With DFT-PBEsol, we obtain for CdMgS4Zn2 [P3m1] ((0001) in-plane biaxial strain of +1%) a theoretical smallest valence-to-conduction band gap at the same k-point of 1.610 eV.
With DFT-r2SCAN, we obtain for NaCl-type SbY (at 3 GPa) a density of states within about 0.2 eV of the Fermi energy of 0.115 states/eV per atom.
With SevenNet-l3i5 (machine-learned potential), we obtain for Pb2SbAuTe5 [P3m1] a mean atomic volume of 31.9 Å^3/atom.
With DFT-PBE, we obtain for Ge5HfN8 [Pm] a ρ_calc of 5.749 g/cc, an average nearest-neighbor distance of 1.868 Å, an a-axis lattice constant of 8.205 Å, a lattice parameter b of 3.168 Å, a unit-cell edge length c of 8.240 Å and a ∠(a, c) of the conventional cell of 118.2 deg.